formula, system, theory, remark, "adsorption energy, defined as E(adsorbate/surface) − E(surface) − E(free adsorbate) [eV]"
OsCp2 adsorbed on α-cristobalite SiO2(101) with 4.9 single silanols per nm², "coverage 0.61 per nm², intact", rev-vdW-DF2//r²SCAN+rVV10, the same calculation in r2SCAN+rVV10 missed its lab check, -0.72